PBEsol predicts that a P atom occupying an O lattice site (site 2 of 3) in SnSi2O6 (space group C2) (1 of 24 replaced) has a substitutional energy of 6.10 eV.
PBEsol predicts that an Al atom occupying a Si lattice site in TaSiAs (space group P4/nmm) (1 of 8 replaced) has a substitutional energy of 0.57 eV.
PBE gives a W atom occupying a Mo lattice site in MoGeSi (space group I4mm) (1 of 9 replaced) (remark: doubtful: it includes the strain energy of another functional's geometry) a substitutional energy of 0.55 eV.
r2SCAN+D3(BJ)-ATM predicts that a vanadium atom occupying a Ta lattice site (site 3 of 3) in TaNbO5 (space group P1) (1 of 6 replaced) (remark: doubtful: it includes the strain energy of another functional's geometry) has a substitutional energy of 1.91 eV.
PBE predicts that a Sn atom occupying an In lattice site in Zn3InGaO6 (space group R3m) (1 of 4 replaced) (remark: doubtful: it includes the strain energy of another functional's geometry) has a substitutional energy of 0.21 eV.
r²SCAN predicts that an O atom occupying a C lattice site in Ti4CN3 (space group R-3m) (1 of 4 replaced) has a substitutional energy of -3.55 eV.
PET-OMat-S (machine-learned potential) gives Cl substituting for S (site 1 of 5) in Sn3S5Se (space group P3m1) (1 in 20) (remark: doubtful: it includes the strain energy of another functional's geometry) a substitutional energy of -0.58 eV.
SevenNet-0 (machine-learned potential) gives Ir substituting for Fe in FeAs2 (space group Pnnm) (1 in 8) a substitutional energy of -0.40 eV.
r²SCAN predicts that a B atom occupying a C lattice site (site 3 of 4) in Zr2Ta5C7 (space group C2/m) (1 of 21 replaced) has a substitutional energy of 0.03 eV.
LDA gives Ge substituting for Al (next to 3 Ni) in NiCuAl4 (space group P3m1) (1 in 16) (remark: doubtful: it includes the strain energy of another functional's geometry) a substitutional energy of 0.44 eV.
LAK predicts that a Ti atom occupying a Bi lattice site in a sheet of BiSbSe3 (1 of 4 replaced) (remark: doubtful: it includes the strain energy of another functional's geometry) has a substitutional energy of -1.90 eV.
MACE-MPA-0 (machine-learned potential) predicts that P substituting for B in RhB (space group P63/mmc) (1 in 16) has a substitutional energy of 0.17 eV.
r2SCAN+rVV10 predicts that a Mo atom occupying a Zr lattice site (site 2 of 2) in HfZr2TiN4 (space group P2/m) (1 of 8 replaced) (remark: doubtful: it includes the strain energy of another functional's geometry) has a substitutional energy of 2.96 eV.
SCAN gives a Ru atom occupying an Os lattice site in RbOs2O6 (space group I4_1/amd) (1 of 8 replaced) (remark: doubtful: it includes the strain energy of another functional's geometry) a substitutional energy of -0.26 eV.
LDA gives a Ge atom occupying an Al lattice site in silver aluminum ditelluride (space group I-42d) (1 of 10 replaced) (remark: doubtful) a substitutional energy of 1.66 eV.
LDA predicts that a B atom occupying a C lattice site (site 3 of 3) in 6H-carborundum (space group P6_3mc) (1 of 24 replaced) (remark: doubtful: it includes the strain energy of another functional's geometry) has a substitutional energy of 2.06 eV.
WC predicts that a Pt atom occupying a Pd lattice site in palladium ditelluride (space group Pa-3) (1 of 8 replaced) (remark: doubtful: it includes the strain energy of another functional's geometry) has a substitutional energy of 0.20 eV.
LDA predicts that a Se atom occupying a S lattice site (4-fold site) in KCu4S3 (space group P4/mmm) (1 of 12 replaced) (remark: doubtful: it includes the strain energy of another functional's geometry) has a substitutional energy of 0.53 eV.
PBEsol gives a Nb atom occupying a Ti lattice site in C54 titanium disilicide (1 of 12 replaced) (remark: doubtful: it includes the strain energy of another functional's geometry) a substitutional energy of -0.03 eV.
PET-MAD-S 1.6 (machine-learned potential) predicts that Mo substituting for Nb in δ′-NbN (space group P63/mmc) (1 in 18) has a substitutional energy of 2.13 eV.
r²SCAN gives a Ga atom occupying a Zn lattice site in Cd3ZnS2Te2 (space group Cmm2) (1 of 4 replaced) a substitutional energy of 1.19 eV.
r2SCAN+D3(BJ) gives S substituting for N (site 1 of 5) in YSc3AlN5 (space group R3m) (1 in 15) (remark: doubtful) a substitutional energy of 1.22 eV.
MACE-MPA-0+D3(BJ) (machine-learned potential) predicts that Se substituting for Te (site 1 of 6) in BiSb5Te6 (space group P3m1) (1 in 18) has a substitutional energy of -0.17 eV.
r²SCAN gives a B atom occupying a Si lattice site (site 4 of 5) in SnSi5 (space group P-3m1) (1 of 30 replaced) a substitutional energy of 0.11 eV.